compound & space group & theory & mean distance from the V site to its 8 nearest neighbours [Å] \\
\hline
VMo2Mn6Si3 & C2/m & r2SCAN & 2.461 \\